First-principles data

r2SCAN with HSE06 band edges predicts that the NbPtSi/Si(110) contact (remark: this method failed its lab check) has an electron barrier of 0.74 eV and a hole barrier of 0.38 eV.

r2SCAN+rVV10 with HSE06 band edges gives I4/mmm Mn2Au(001) on I41/a AgTcO4(001) (remark: this method failed a lab check: a barrier's change between two metals on one substrate) an electron barrier of 0.16 eV and a hole barrier of 2.35 eV.

r2SCAN+rVV10 with HSE06 band edges gives the Cu3Au(111)/1L-SnS contact (remark: this method failed a lab check: a barrier's change between two contacts, against spectra) an electron barrier of 1.036 eV and a hole barrier of 1.102 eV.

r2SCAN+rVV10 with HSE06 band edges gives a D8m V5Si3(100) contact on tetragonal BaZrN2(001) (remark: this method failed a lab check: a barrier's change between two metals on one substrate) an electron barrier of 0.13 eV and a hole barrier of 1.86 eV.

r2SCAN with HSE06 band edges gives the Lu5Si3/Si(100) contact, with interfacial B (remark: this method failed its lab check) an electron barrier of 0.27 eV and a hole barrier of 0.85 eV.

r2SCAN+rVV10 with HSE06 band edges predicts that a hexagonal Ta4AlC3(0001) contact on hexagonal BN(0001) (remark: this method failed a lab check: a barrier's change between two metals on one substrate) has an electron barrier of 2.41 eV and a hole barrier of 3.10 eV.

r2SCAN with HSE06 band edges predicts that the ZrN/α-Ga2O3(0001) contact (remark: this method failed its lab check) has an electron barrier of 0.33 eV and a hole barrier of 4.30 eV.

r2SCAN with HSE06 band edges gives the RuAl/Cd2SeTe(110) contact (remark: this method failed a lab check: a barrier's change between two contacts on one III–V crystal; this method failed a lab check: a barrier's change between two nitrides or other such compounds on Si or Ge) an electron barrier of 0.09 eV and a hole barrier of 1.01 eV.

r2SCAN with HSE06 band edges predicts that the YZn3/O-terminated diamond(100) contact (remark: this method failed its lab check) has an electron barrier of 3.08 eV and a hole barrier of 2.22 eV.

r2SCAN+rVV10 with HSE06 band edges predicts that monolayer ZrS3 on Ru(10-10) (remark: the sheet didn't stay whole; this method failed a lab check: a barrier's change between two contacts, against spectra) has an electron barrier of 0.198 eV and a hole barrier of 1.826 eV.

r2SCAN with HSE06 band edges gives the NbC/Ge(111) contact (remark: this method failed its lab check) an electron barrier of 0.47 eV and a hole barrier of 0.19 eV.

r2SCAN+rVV10 with HSE06 band edges gives an orthorhombic MoP2(111) contact on tetragonal AgGaS2(101) (remark: this method failed a lab check: a barrier's change between two metals on one substrate) an electron barrier of 0.97 eV and a hole barrier of 1.30 eV.

r2SCAN with hybrid band edges predicts that amorphous Er2Zr2O7 deposited on GaN (remark: a learned potential made the glass; this method failed a lab check: barrier for electrons; 4f levels left out) has an electron barrier of 1.38 eV.

r2SCAN+rVV10 with HSE06 band edges gives the interface between Bi(0001) and tetragonal zirconia-type HfO2(101) an electron barrier of 2.34 eV.

r2SCAN with HSE06 band edges predicts that Pd3B on InP(001) (remark: this method failed its lab check) has an electron barrier of 0.42 eV and a hole barrier of 0.91 eV.

r2SCAN with HSE06 band edges gives the C49-TiSi2/Si(111) contact, with interfacial W (remark: this method failed its lab check) an electron barrier of 0.48 eV and a hole barrier of 0.64 eV.

r2SCAN with HSE06 band edges gives the TaN/β-Ga2O3(001) contact (remark: this method failed its lab check) an electron barrier of -0.03 eV and a hole barrier of 4.22 eV.

r2SCAN with HSE06 band edges gives the Hf2Ni/Si(111) contact (remark: this method failed its lab check) an electron barrier of 0.39 eV and a hole barrier of 0.72 eV.

r2SCAN with hybrid band edges gives amorphous Ga2Si2O7 deposited on GaN (remark: a learned potential made the glass; this method failed a lab check: barrier for electrons) an electron barrier of 2.22 eV.

r2SCAN with HSE06 band edges gives VNi2Ga on InGaAs2(001) (remark: this method failed its lab check) an electron barrier of -0.45 eV and a hole barrier of 0.97 eV.

r2SCAN with HSE06 band edges gives the Ni/β-Ga2O3(010) contact (remark: this method failed its lab check) an electron barrier of 1.23 eV and a hole barrier of 2.96 eV. When Ni on Ga2O3 (β) is measured, the Schottky barrier for electrons is 1.07 eV (film, (-201) face, 298 K, Ni/Au contact on epitaxial layer, ideality factor 1.3, current-voltage).

r2SCAN+rVV10 with HSE06 band edges predicts that a cubic NiAl(111) contact on trigonal La2O2S(0001) (remark: this method failed a lab check: a barrier's change between two metals on one substrate) has an electron barrier of 0.49 eV and a hole barrier of 3.60 eV.

r2SCAN+rVV10 with HSE06 band edges gives a L10 MnPt(110) contact on trigonal Si3N4(10-10) (remark: this method failed a lab check: a barrier's change between two metals on one substrate) an electron barrier of 4.10 eV and a hole barrier of 2.05 eV.

r2SCAN with HSE06 band edges predicts that the LaGa2/SiGe(110) contact (remark: this method failed its lab check) has an electron barrier of 0.64 eV and a hole barrier of 0.39 eV.